Calculated properties

RPBE//rev-vdW-DF2 run on reaction Cu(s) + HI(g) → CuI(s) + 1/2 H2(g) (remark: not checked against measurements) finished: reaction energy (electronic) = -0.27 eV, reaction free energy at 200 °C with each gas at 1 bar = 0.12 eV, reaction free energy at 300 °C with each gas at 1 bar = 0.19 eV, reaction free energy at 400 °C with each gas at 1 bar = 0.26 eV
optB88-vdW//rev-vdW-DF2 run on the reaction Sc(acac)3(g) + SiH4(g) → ScSi(s) + 9/4 CH3C(O)CHCCH2(g) + 15/4 CO(g) + 23/4 H2(g), acac: acetylacetonate (remark: this method missed its lab check, putting depositions too far uphill) finished: reaction energy (electronic) = 14.70 eV, reaction free energy at 200 °C with each gas at 1 bar = 6.49 eV, reaction free energy at 300 °C with each gas at 1 bar = 5.05 eV, reaction free energy at 400 °C with each gas at 1 bar = 3.60 eV
rev-vdW-DF2 run on reaction Pt(CH3)2(CO)2(g) + 5/3 O3(g) → Pt(s) + 2/3 CO2(g) + 2 CO(g) + 5/3 O2(g) + 4/3 CH4(g) + 1/3 H2O(g) (remark: this method missed its lab check, putting depositions too far uphill) finished: reaction energy (electronic) = -5.69 eV, reaction free energy at 200 °C with each gas at 1 bar = -7.79 eV, reaction free energy at 300 °C with each gas at 1 bar = -8.21 eV, reaction free energy at 400 °C with each gas at 1 bar = -8.62 eV
r2SCAN+rVV10//rev-vdW-DF2 run on reaction Ti(N(CH3)2)2Cl2(g) + 2 Si3H8(g) → TiSi2(s) + 2 CH3NCH2(g) + 2 SiH3Cl(g) + 2 H2(g) + 2 SiH4(g) (remark: this method missed its lab check, putting depositions too far uphill) finished: reaction energy (electronic) = 2.68 eV, reaction free energy at 200 °C with each gas at 1 bar = -0.45 eV, reaction free energy at 300 °C with each gas at 1 bar = -1.00 eV, reaction free energy at 400 °C with each gas at 1 bar = -1.55 eV
r2SCAN+rVV10//rev-vdW-DF2 run on reaction W(CO)6(g) + 2 (CH3)3CNH2(g) → W(s) + 11/4 CH3C(CH2)CH3(g) + 3 CO2(g) + N2(g) (remark: this method missed its lab check, putting depositions too far uphill) finished: reaction energy (electronic) = -0.05 eV, reaction free energy at 200 °C with each gas at 1 bar = -2.66 eV, reaction free energy at 300 °C with each gas at 1 bar = -3.16 eV, reaction free energy at 400 °C with each gas at 1 bar = -3.65 eV
r2SCAN+rVV10//rev-vdW-DF2 run on reaction Cu(P(CH3)3)Cp(g) + 1/3 NH3(g) → Cu(s) + CpH(g) + P(CH3)3(g) + 1/6 N2(g) (remark: this method missed its lab check, putting depositions too far uphill) finished: reaction energy (electronic) = 0.02 eV, reaction free energy at 200 °C with each gas at 1 bar = -0.57 eV, reaction free energy at 300 °C with each gas at 1 bar = -0.67 eV, reaction free energy at 400 °C with each gas at 1 bar = -0.77 eV
r2SCAN+rVV10//rev-vdW-DF2 run on the reaction Ni(acac)2(g) + 16 H2O(g) → Ni(s) + 10 CO2(g) + 23 H2(g), acac: acetylacetonate (remark: this method missed its lab check, putting depositions too far uphill) finished: reaction energy (electronic) = 10.83 eV, reaction free energy at 200 °C with each gas at 1 bar = -1.84 eV, reaction free energy at 300 °C with each gas at 1 bar = -3.60 eV, reaction free energy at 400 °C with each gas at 1 bar = -5.43 eV
optB88-vdW//rev-vdW-DF2 run on reaction 3 MoO2Br2(g) + 4 SiH4(g) → Mo(s) + 2 MoOBr3(g) + 4 SiO(g) + 8 H2(g) (remark: this method missed its lab check, putting depositions too far uphill) finished: reaction energy (electronic) = 5.77 eV, reaction free energy at 200 °C with each gas at 1 bar = 0.99 eV, reaction free energy at 300 °C with each gas at 1 bar = 0.08 eV, reaction free energy at 400 °C with each gas at 1 bar = -0.85 eV
optB88-vdW//rev-vdW-DF2 run on reaction Zr(N(CH3)2)3Cp(g) + Si2Cl6(g) + 4 H2(g) → ZrSi2(s) + 3 CH3NCH2(g) + 5/2 C2H4(g) + 6 HCl(g) (remark: this method missed its lab check, putting depositions too far uphill) finished: reaction energy (electronic) = 8.90 eV, reaction free energy at 200 °C with each gas at 1 bar = 4.45 eV, reaction free energy at 300 °C with each gas at 1 bar = 3.57 eV, reaction free energy at 400 °C with each gas at 1 bar = 2.70 eV
RPBE//rev-vdW-DF2 run on reaction 19/13 ZrAl3(s) + ZrCpCl3(g) → 11/13 Al4C3(s) + AlCl3(s) + 32/13 ZrC(s) + 5/2 H2(g) (remark: this method missed its lab check, putting depositions too far uphill) finished: reaction energy (electronic) = 0.41 eV, reaction free energy at 200 °C with each gas at 1 bar = -0.43 eV, reaction free energy at 300 °C with each gas at 1 bar = -0.48 eV, reaction free energy at 400 °C with each gas at 1 bar = -0.54 eV
RPBE//rev-vdW-DF2 run on reaction Co(acac)3(g) + 2/3 Si3H8(g) → CoSi2(s) + 3 CH3CCH(g) + 6 CO(g) + 43/6 H2(g), acac: acetylacetonate (remark: this method missed its lab check, putting depositions too far uphill) finished: reaction energy (electronic) = 10.68 eV, reaction free energy at 200 °C with each gas at 1 bar = -1.12 eV, reaction free energy at 300 °C with each gas at 1 bar = -3.21 eV, reaction free energy at 400 °C with each gas at 1 bar = -5.29 eV
RPBE//rev-vdW-DF2 run on reaction 4 W(s) + B2H6(g) → 2 W2B(s) + 3 H2(g) (remark: not checked against measurements) finished: reaction energy (electronic) = -1.29 eV, reaction free energy at 200 °C with each gas at 1 bar = -2.71 eV, reaction free energy at 300 °C with each gas at 1 bar = -2.93 eV, reaction free energy at 400 °C with each gas at 1 bar = -3.15 eV
rev-vdW-DF2 run on reaction Zn(C2H5)2(g) + 1/2 [RhCl(CO)2]2(g) → Rh(s) + Zn(C2H5)Cl(g) + 1/2 C2H4(g) + 1/2 C2H6(g) + 2 CO(g) (remark: this method missed its lab check, putting depositions too far uphill) finished: reaction energy (electronic) = 0.71 eV
optB88-vdW//rev-vdW-DF2 run on reaction Ir(C2H4)2(acac)(g) + 7/2 O2(g) → Ir(s) + 9 CO(g) + 15/2 H2(g), acac: acetylacetonate (remark: this method missed its lab check, putting depositions too far uphill) finished: reaction energy (electronic) = -3.25 eV, reaction free energy at 200 °C with each gas at 1 bar = -13.16 eV, reaction free energy at 300 °C with each gas at 1 bar = -14.84 eV, reaction free energy at 400 °C with each gas at 1 bar = -16.52 eV
r2SCAN+rVV10//rev-vdW-DF2 run on reaction 13/5 Ti5Si3(s) + SiH3Cl(g) → 11/5 Ti5Si4(s) + 1/2 TiCl2(s) + 3/2 TiH2(s) (remark: not checked against measurements) finished: reaction energy (electronic) = -3.33 eV, reaction free energy at 200 °C with each gas at 1 bar = -2.18 eV, reaction free energy at 300 °C with each gas at 1 bar = -1.96 eV, reaction free energy at 400 °C with each gas at 1 bar = -1.73 eV
optB88-vdW//rev-vdW-DF2 run on reaction 3 MoO2Cl2(g) + (CH3)3CNH2(g) → MoN(s) + 2 MoOCl3(g) + 4 CO(g) + 11/2 H2(g) (remark: this method missed its lab check, putting depositions too far uphill) finished: reaction energy (electronic) = 8.57 eV, reaction free energy at 200 °C with each gas at 1 bar = 2.22 eV, reaction free energy at 300 °C with each gas at 1 bar = 1.17 eV, reaction free energy at 400 °C with each gas at 1 bar = 0.12 eV